First-principles data

O-vacancy defect in an a-In-Ga-O film composition of In:Ga = 3:1 (atomic), mean over 6 sites with 3 In around the O site, Fermi level at the conduction band minimum, against ½O2 / HSE06 (remark: a learned potential made the glass; not checked against measurements) / defect formation energy, q = +2 2.79 eV
Al(N(CH3)2)3Cl adsorbed on Al-terminated θ-CuAl2(001) / r²SCAN+rVV10//rev-vdW-DF2 (remark: the same calculation in rev-vdW-DF2 missed its lab check) / E_form (ref. Al(s), CH4(g), NH3(g), HCl(g), H2(g)) 0.76 eV
Ti(CH3NCH2)/TiSi2(021) adsorption system (C49 phase, Si outermost layer, axes ordered a < c < b) / rev-vdW-DF2 (remark: this method missed its lab check) / formation energy referenced to solid Ti and gas-phase CH4, NH3 and H2 0.55 eV
absorbed moisture (a single H2O, molecular or as two -OH groups) in amorphous indium-gallium-zinc oxide with a metal atom ratio of 1:3:2, mean over sites beside voids, Fermi level at the conduction band minimum, against water vapour / DD-PBE0 (remark: a learned potential made the glass; not checked against measurements, and a related check on crystals missed; without dispersion) / formation energy (charge 0, as two hydroxyls) -0.80 eV / formation energy (charge 0, as a whole molecule) -0.30 eV
absorbed moisture (a single H2O, molecular or as two -OH groups) in amorphous indium-gallium-zinc oxide with a metal atom ratio of 3:1:1, at a site beside a void where it rests at charge 0 as two hydroxyls, with O bonded to In at 2.15 Å, In at 2.19 Å, In at 2.23 Å, and O bonded to Ga at 2.14 Å, In at 2.25 Å, In at 2.32 Å, Fermi level at the conduction band minimum, against water vapour / DD-PBE0 (remark: a learned potential made the glass; not checked against measurements, and a related check on crystals missed; without dispersion; one site in one model) / defect formation energy, q = 0 -1.10 eV
cyclo[CH(SiI2)CHCHCHCH] adsorbed on Ni/Si-terminated NiSi(010) (axes b < a < c) / rev-vdW-DF2 (remark: this method missed its lab check; a bond is so stretched that an adsorbate may be little more than its pieces) / E_form using HI, SiH4, CH4 and H2 gases as references 1.22 eV
AlH2 adsorbed on Ir(111) / rev-vdW-DF2 (remark: this method missed its lab check; a bond is so stretched that an adsorbate may be little more than its pieces) / formation energy relative to Al(s) and H2(g) -2.32 eV
Ni(tmeda)Cl adsorbed on Ni-terminated δ-Ni2Si(100) (axes b < a < c), tmeda: tetramethylethylenediamine / optB88-vdW//rev-vdW-DF2 (remark: the same calculation in rev-vdW-DF2 missed its lab check; some starts fell apart, so it may be short-lived) / E_form (ref. Ni(s), CH4(g), NH3(g), HCl(g), H2(g)) 2.31 eV
Si-terminated HfSi(210) slab with HfF adsorbed (bulk axes b < c < a) / rev-vdW-DF2 (remark: this method missed its lab check) / E_form (ref. Hf(s), HF(g), H2(g)) -1.26 eV
interstitial F in amorphous In-Ga oxide (In:Ga = 1:2), mean over 5 sites with 1 In + 1 Ga around the defect's anion, Fermi level at the conduction band minimum, against ½F2 / HSE06 (remark: a learned potential made the glass; not checked against measurements) / defect formation energy, q = -1 -3.29 eV
cyclo[CH(SiH)CHCHCHCH] adsorbate on CsCl-type RuSi(110), Ru/Si-terminated / rev-vdW-DF2 (remark: this method missed its lab check) / formation energy w.r.t. SiH4(g) + CH4(g) + H2(g) 4.09 eV
SiH3SiH2 adsorbed on Mo(110) precovered with 2.9 (CH3)3CN per nm², 1.75 nm² cell / rev-vdW-DF2 (remark: this method missed its lab check on clean surfaces; an adsorbed state may be short-lived) / formation energy with SiH4(g) and H2(g) as reference states -2.15 eV
NH2 adsorbed on Si-terminated ZrSi2(021) (axes c < a < b) / optB88-vdW//rev-vdW-DF2 (remark: the same calculation in rev-vdW-DF2 missed its lab check) / formation energy with NH3(g) and H2(g) as reference states -1.49 eV
H_i point defect near the interface of a-HfO2 on a-InGaZn4O7, 1.8 Å into the amorphous HfO2 from interface 1, bonded to 1 O at charge +1, bonded to 1 Ga + 1 Zn at charge -1, Fermi level at the VBM of amorphous InGaZn4O7, against H2 molecules / r2SCAN (remark: one site in one model; its depth differs with its charge; not checked against measurements) / formation energy (q = -1) 2.68 eV
cyclo[C(CH)CCCHCH]/PtSi(011), Si-terminated (axes b < a < c) / optB88-vdW//rev-vdW-DF2 (remark: the same calculation in rev-vdW-DF2 missed its lab check) / formation energy with CH4(g) and H2(g) as reference states 7.77 eV
Ru(cyclo[CCHCHCHCHCH]) adsorbed on Ru(10-15) / rev-vdW-DF2 (remark: this method missed its lab check) / E_form (ref. Ru(s), CH4(g), H2(g)) 4.72 eV
SiBr3 on the Si-terminated (10-12) surface of NbSi2 / r²SCAN+rVV10//rev-vdW-DF2 (remark: the same calculation in rev-vdW-DF2 missed its lab check; some starts fell apart, so it may be short-lived) / formation energy w.r.t. HBr(g) + SiH4(g) + H2(g) -3.46 eV
peroxy linkage formed by self-trapped holes (charge state +2) in an amorphous oxide of Ga and Zn in the atomic ratio 1:1, on atoms within a few Å of an O site at the top of the valence band, originally bonded to Zn at 1.91 Å, Zn at 1.99 Å, Zn at 2.02 Å, Zn at 2.05 Å, Fermi level at the conduction band minimum, against the perfect film / r2SCAN (remark: a learned potential made the glass; not checked against measurements, and a related check on crystals missed; one site in one model; the holes would rather be in the valence band) / defect formation energy, q = +2 4.33 eV
a-InGaZnO4 with interstitial O, at a site where it rests at charge 0 as a peroxide ion, with O bonded to Ga at 1.94 Å, Ga at 2.32 Å, and O bonded to Ga at 1.89 Å, Zn at 2.27 Å, Zn at 2.36 Å, Fermi level at the conduction band minimum, against ½O2 / DD-PBE0 (remark: a learned potential made the glass; not checked against measurements, and a related check on crystals missed; one site in one model) / defect formation energy, q = 0 1.12 eV / defect formation energy, q = -2 -1.92 eV
interstitial O in amorphous Ga-Zn oxide (Ga:Zn = 2:1), at a site where it rests at charge 0 as a peroxide ion, with O bonded to Ga at 1.86 Å, Ga at 1.92 Å, and O bonded to Ga at 2.04 Å, Zn at 2.11 Å, Fermi level at the conduction band minimum, against ½O2 / HSE06 (relaxed in HSE06) (remark: a learned potential made the glass; not checked against measurements, and a related check on crystals missed; one site in one model) / defect formation energy, q = 0 1.16 eV / defect formation energy, q = -2 -2.46 eV
Ni(dmap) adsorbed on Al/Ni-terminated NiAl(110), dmap: 1-dimethylamino-2-propoxide / rev-vdW-DF2 (remark: this method missed its lab check) / E_form (ref. Ni(s), CH4(g), H2O(g), NH3(g), H2(g)) 3.44 eV
AlClI* on Al/Rh-terminated RhAl(110) / RPBE//rev-vdW-DF2 (remark: the same calculation in rev-vdW-DF2 missed its lab check; a pose with a barely broken bond is lower; some starts fell apart, so it may be short-lived) / formation energy referenced to solid Al and gas-phase HCl, HI and H2 -3.26 eV
substitutional fluorine impurity (F_O) in an amorphous oxide of Ga and Zn in the atomic ratio 5:1, at an O site originally bonded to Ga at 1.84 Å, Ga at 1.92 Å, Ga at 1.96 Å, Fermi level at the conduction band minimum, against ½F2 and ½O2 / r2SCAN (remark: a learned potential made the glass; not checked against measurements; one site in one model) / defect formation energy, q = +1 -0.13 eV / defect formation energy, q = -1 1.14 eV
adsorbed CH3CH on Rh(111) / RPBE//rev-vdW-DF2 (remark: the same calculation in rev-vdW-DF2 missed its lab check; some starts fell apart, so it may be short-lived) / formation energy with CH4(g) and H2(g) as reference states 1.91 eV